Calculated properties

formula & space group & method & remark & result \\
\hline
AgCaYZn & F-43m & DFT (PBEsol) & - & direction-averaged Drude plasma frequency 4.552 eV; direction-averaged ρλ 13.36 10⁻¹⁶ Ω m²; Hill-averaged Poisson ratio 0.287; longitudinal sound velocity vl (polycrystalline) 4.123 km s⁻¹; aggregate shear-wave velocity VS 2.253 km s⁻¹; θD^el 263.6 K \\
N2PtY2 & I4/mmm & DFT (PBEsol) & doubtful & direction-averaged Drude plasma frequency 1.948 eV; unscreened plasma energy in the basal plane 1.922 eV; bare c-axis plasma frequency ωp,c 2.000 eV; direction-averaged ρλ 52.77 10⁻¹⁶ Ω m²; c-axis resistivity–mean free path product 55.46 10⁻¹⁶ Ω m² \\
Ba3MgO & Pm-3m & DFT (PBEsol) & - & direction-averaged Drude plasma frequency 3.365 eV; direction-averaged ρλ 18.40 10⁻¹⁶ Ω m²; Hill-averaged Poisson ratio 0.310; longitudinal sound velocity vl (polycrystalline) 3.217 km s⁻¹; aggregate shear-wave velocity VS 1.689 km s⁻¹; θD^el 174.9 K \\
Rh3Si & P4/mmm & r2SCAN meta-GGA & doubtful & direction-averaged Drude plasma frequency 5.846 eV; unscreened plasma energy in the basal plane 6.213 eV; bare c-axis plasma frequency ωp,c 5.034 eV; direction-averaged ρλ 7.962 10⁻¹⁶ Ω m²; basal-plane resistivity scaling figure of merit (ρ0λ) 7.345 10⁻¹⁶ Ω m²; c-axis resistivity–mean free path product 9.570 10⁻¹⁶ Ω m² \\
LaScTe & P4/nmm & r2SCAN meta-GGA & - & direction-averaged Drude plasma frequency 2.869 eV; unscreened plasma energy in the basal plane 3.098 eV; bare c-axis plasma frequency ωp,c 2.347 eV; direction-averaged ρλ 22.61 10⁻¹⁶ Ω m²; basal-plane resistivity scaling figure of merit (ρ0λ) 20.06 10⁻¹⁶ Ω m²; c-axis resistivity–mean free path product 30.30 10⁻¹⁶ Ω m² \\
BaAg2Ge3 & P6/mmm & DFT (PBEsol) & - & direction-averaged Drude plasma frequency 6.991 eV; unscreened plasma energy in the basal plane 7.104 eV; bare c-axis plasma frequency ωp,c 6.757 eV; direction-averaged ρλ 11.04 10⁻¹⁶ Ω m²; basal-plane resistivity scaling figure of merit (ρ0λ) 10.88 10⁻¹⁶ Ω m²; c-axis resistivity–mean free path product 11.37 10⁻¹⁶ Ω m² \\
CaLaRh2 & P4/mmm & r2SCAN meta-GGA & - & direction-averaged Drude plasma frequency 5.096 eV; unscreened plasma energy in the basal plane 5.004 eV; bare c-axis plasma frequency ωp,c 5.274 eV; direction-averaged ρλ 12.31 10⁻¹⁶ Ω m²; basal-plane resistivity scaling figure of merit (ρ0λ) 11.90 10⁻¹⁶ Ω m²; c-axis resistivity–mean free path product 13.23 10⁻¹⁶ Ω m² \\
InLaO & P4/nmm & r2SCAN meta-GGA & - & direction-averaged Drude plasma frequency 4.377 eV; unscreened plasma energy in the basal plane 5.287 eV; bare c-axis plasma frequency ωp,c 1.249 eV; direction-averaged ρλ 18.08 10⁻¹⁶ Ω m²; basal-plane resistivity scaling figure of merit (ρ0λ) 12.74 10⁻¹⁶ Ω m²; c-axis resistivity–mean free path product 111.4 10⁻¹⁶ Ω m² \\